First-principles data

| Crystal | Space group | System | Functional | Remark | E$_{vac}$ − E$_{CBM}$ [eV] |
|---|---|---|---|---|---|
| Ba$_{2}$LaTaO$_{6}$ (barium lanthanum tantalum oxide) | C2/m, No. 12 | (010) surface, 12.1-Å-thick slab | r2SCAN | - | 2.16 |
| HfSnS4 | C2/m | sheet, 2 layers | HSE06 | doubtful: the k-points may have missed a band edge, or a crossing of bands | 6.09 |